Crystal, Space group, System, Theory, Calculated VBM–CBM gap [eV]
Zn3S2Se, P63mc, at 6 GPa, B3PW91, 3.46